TiGaSb (Fdd2) by PET-OMat-S (machine-learned potential) -> lowest ω_opt(Γ) (< 0 if imaginary) 71.92 cm-1
Hf4CN (Cmmm) by PET-OMat-S (machine-learned potential) -> lowest ω_opt(Γ) (< 0 if imaginary) 39.55 cm-1
NbVC (P3m1) by SevenNet-l3i5 (machine-learned potential) -> lowest ω_opt(Γ) (< 0 if imaginary) 194.2 cm-1
In₃Ga₃Se₄Te₂ (Cm) by PET-OMat-S+D3(BJ) (machine-learned potential) -> lowest ω_opt(Γ) (< 0 if imaginary) 37.07 cm-1
In₂Ga₃As₅ (C2) by PBEsol -> lowest ω_opt(Γ) (< 0 if imaginary) 67.21 cm-1
Ni₂GaBi (Pmc2₁) by SevenNet-l3i5 (machine-learned potential) -> lowest ω_opt(Γ) (< 0 if imaginary) 56.21 cm-1
Cs₃HF₂ (Immm) by PBEsol -> lowest ω_opt(Γ) (< 0 if imaginary) 41.22 cm-1
Al₄GeO₈ (C2/m) by rigid-ion Morse (force field) -> lowest ω_opt(Γ) (< 0 if imaginary) 175.7 cm-1